Calculated properties

Formula; Space group; System; Functional; Result
orthorhombic RuGe2; Cmce; (001) plane strained biaxially by -1%; r2SCAN meta-GGA; "longest Ge–neighbour distance in the first coordination sphere 3.035 Å; lattice strain Δd/d0 of the (001) planes 1.473 %"
monoclinic CoPtGeSi; Pm; (001) plane strained biaxially by +1.5%; DFT (PBE); "longest Ge–neighbour distance in the first coordination sphere 2.878 Å; lattice strain Δd/d0 of the (001) planes -1.446 %"
monoclinic PtNiGeSi; P21; (100) plane strained biaxially by +1%; DFT (PBEsol); "longest Ge–neighbour distance in the first coordination sphere 2.936 Å; lattice strain Δd/d0 of the (100) planes -1.300 %"
Zn2GeSiN4; P21; +1.5% biaxial strain in the (100) plane; DFT (PBE); "longest Ge–neighbour distance in the first coordination sphere 1.886 Å; lattice strain Δd/d0 of the (100) planes -0.886 %"
triclinic HfGeZr2O8; P1; uniaxial strain ∥ [100]: -1.5%; DFT (PBE); "longest Ge–neighbour distance in the first coordination sphere 1.949 Å; mean transverse normal strain 0.414 %"
orthorhombic Si5C4Ge; Imm2; (001) plane strained biaxially by -1.5%; r2SCAN meta-GGA; "longest Ge–neighbour distance in the first coordination sphere 2.275 Å; lattice strain Δd/d0 of the (001) planes 1.083 %"
Ga2Al2GeO8; C2/m; at 6 GPa; DFT (PBEsol); "longest Ge–neighbour distance in the first coordination sphere 1.938 Å; relative volume change -3.649 %"
monoclinic ZrGeSi4N8; Pm; uniaxial strain ∥ [001]: +2%; DFT (PBE); "longest Ge–neighbour distance in the first coordination sphere 1.918 Å; mean transverse normal strain -0.602 %"
monoclinic Pt2Pd2GeSi3; Pm; (001) plane strained biaxially by -0.8%; DFT (PBEsol); "longest Ge–neighbour distance in the first coordination sphere 2.857 Å; lattice strain Δd/d0 of the (001) planes 0.917 %"
orthorhombic GeO2; Pccn; (001) plane strained biaxially by +1.5%; r2SCAN meta-GGA; "longest Ge–neighbour distance in the first coordination sphere 1.755 Å; lattice strain Δd/d0 of the (001) planes -2.055 %"
Ge3Si3N8; Pm; -0.75% biaxial strain in the (100) plane; DFT (PBE); "longest Ge–neighbour distance in the first coordination sphere 1.865 Å; lattice strain Δd/d0 of the (100) planes 0.569 %"
Ge3Si13; Pm; +0.75% biaxial strain in the (001) plane; DFT (PBE); "longest Ge–neighbour distance in the first coordination sphere 2.436 Å; lattice strain Δd/d0 of the (001) planes -0.285 %"